Computed values

Formula; Space group; System; Method; Remark; Result
tetragonal Hf₂Ga (101) surface; I4/mcm; 4.2 Å film; DFT-PBEsol; -; DOS near EF (about ±0.2 eV) 1.265 states/eV per atom
monoclinic Zr₄AgCu (100) surface; C2/m; 11.4 Å film; DFT-PBEsol; -; DOS near EF (about ±0.2 eV) 1.435 states/eV per atom
tetragonal MnFeNi₂ (110) surface; P4/mmm; 7.4 Å film; DFT-PBEsol; -; "DOS near EF (about ±0.2 eV) 0.861 states/eV per atom; spin polarization near EF -50.83 %; max. atomic spin moment ms 4.082 μB"
rhombohedral In₂PSb (11-20) surface; R-3m; 8.0 Å film; DFT-PBE; -; DOS near EF (about ±0.2 eV) 0.445 states/eV per atom
tetragonal RuPdZnPb (110) surface; P4mm; 4.6 Å film; rev-vdW-DF2; doubtful; DOS near EF (about ±0.2 eV) 0.458 states/eV per atom
tetragonal TiAu₂ (110) surface; I4/mmm; 4.8 Å film; DFT-PBEsol; doubtful; DOS near EF (about ±0.2 eV) 0.870 states/eV per atom
β-tungsten diphosphide (010) surface; -; 22.4 Å film; RPBE; -; DOS near EF (about ±0.2 eV) 0.280 states/eV per atom
NbCo3; P63/mmc; (10-10) surface, 9.0 Å film; DFT-PBEsol; -; DOS near EF (about ±0.2 eV) 1.497 states/eV per atom
LaMnSi2; Cmcm; (001) surface, 4.0 Å film; DFT-PBEsol; -; "DOS near EF (about ±0.2 eV) 0.727 states/eV per atom; spin polarization near EF -3.18 %; max. atomic spin moment ms 2.902 μB"
orthorhombic ZrTiN (100) surface; Pmn2₁; 4.8 Å film; DFT (LDA); -; DOS near EF (about ±0.2 eV) 1.003 states/eV per atom
tetragonal BaIr₂P₂ (101) surface; I4/mmm; 3.8 Å film; DFT-PBE; -; DOS near EF (about ±0.2 eV) 1.041 states/eV per atom
hexagonal niobium diselenide (NbSe₂); P6₃/mmc; 2D form, 1 layer; DFT-PBE; -; DOS near EF (about ±0.2 eV) 0.886 states/eV per atom